Simulation summary

When AlIr₂Mg (#225) (keeping the MgIr₂Si lattice) is calculated with DFT (PBEsol), the density of states within about 0.2 eV of the Fermi level is 0.302 states/eV per atom and the mean Fermi velocity is 8.893 10⁵ m/s. When RuRe (#156) (-1.5% equibiaxial strain in (0001)) is calculated with WC, the density of states within about 0.2 eV of the Fermi level is 0.749 states/eV per atom. We ran DFT (PBEsol) on ZrVCN (#156) and found that its density of states within about 0.2 eV of the Fermi level is 0.766 states/eV per atom, its mean Fermi velocity is 2.433 10⁵ m/s, its spin polarisation near the Fermi level is -8.49 % and its largest spin moment on one atom is 0.271 μB. When AlIn (P-6m2) is calculated with PBE+D3, the density of states within about 0.2 eV of the Fermi level is 0.454 states/eV per atom.